At the r2SCAN+rVV10 level, MgLiSbO4 in P4122, no. 91 shows a modulus of elasticity in shear of 68 GPa and a modulus of elasticity of 167 GPa. At the r²SCAN level, RuCa2O4 in P21/c, no. 14 shows a modulus of elasticity in shear of 44 GPa and a modulus of elasticity of 119 GPa. According to r2SCAN+rVV10, Chevrel phase Mo6CeS8 has a modulus of elasticity in shear of 52 GPa and a modulus of elasticity of 131 GPa. At the r²SCAN level, L12 TaCo3 in Pm-3m shows a modulus of elasticity in shear of 91 GPa and a modulus of elasticity of 243 GPa. At the r²SCAN level, InPtTi6 in Fm-3m, no. 225 shows a modulus of elasticity in shear of 34 GPa and a modulus of elasticity of 93 GPa. According to r2SCAN+U, Mn10Li9O20 in P1, no. 1 has a modulus of elasticity in shear of 66 GPa and a modulus of elasticity of 165 GPa. According to r²SCAN, Co2LaGe2 in I4/mmm, no. 139 has a modulus of elasticity in shear of 65 GPa and a modulus of elasticity of 161 GPa. According to r²SCAN, SrMnN2 in Pbca has a modulus of elasticity in shear of 40 GPa and a modulus of elasticity of 107 GPa.